Compound  Space group  Method  Maximum longitudinal piezoelectric stress coefficient [C m⁻²]  Piezoelectric coefficient d_33 maximized over crystal orientation [pC/N]  Largest shear component of the piezoelectric strain tensor [pC/N]  Absolute value of the hydrostatic piezoelectric modulus d_h [pC/N]  Largest longitudinal open-circuit electric field per unit uniaxial stress [mV m/N]  Maximum piezoelectric coupling k² for the thickness mode [%]
PtAlTaO6  P4_2nm, tetragonal  DFT-r2SCAN  0.72  2.2  2.9  0.3  14.6  0.7
Bi3CoO7  Ama2, orthorhombic  r²SCAN+U  0.61  5.3  13.4  3.2  22.6  1.1